First-principles data

α-cristobalite SiO2(101) slab with 4.9 single Si–OH groups per square nanometer of surface, reaction O-Si(NMe2)3* + NH3 → O-Si(NH2)(NMe2)2* + HNMe2 (co-reactant's ligand exchange; following O-H* + Si(NMe2)4 → O-Si(NMe2)3* + HNMe2; the grafted Si is bonded to one O of the surface), 1.63 nm² cell by transition-state theory on r2SCAN+rVV10 (remark: this method missed its lab check on barriers; a higher saddle may lie on the way) -> decadic logarithm of the unimolecular rate constant (s⁻¹) for reaction of the adsorbed complex at 300 °C -2.7, decadic logarithm of the unimolecular rate constant (s⁻¹) for reaction of the adsorbed complex at 400 °C -0.8